{"formula": "V_C near the interface of SiO2 on the 4H polytype of SiC, (11-20) face", "case": "2.3 Å inside the 4H-SiC as measured from interface 1, site with 4 bonds to Si", "xc": "HSE06", "remark": "one site in one model; the carrier is trapped on other atoms nearby; involves a charge that breaks a bond of the interface's own; this method missed its lab check", "vertical (0 → -1) level relative to the valence band maximum of 4H-SiC [eV]": 2.87, "lattice relaxation energy following the vertical 0 → -1 transition [eV]": 0.53, "vertical (-1 → 0) level relative to the valence band maximum of 4H-SiC [eV]": 1.80, "lattice relaxation energy following the vertical -1 → 0 transition [eV]": 0.54, "1D configuration coordinate offset ΔQ, charge states 0/-1 [amu^½ Å]": 1.7}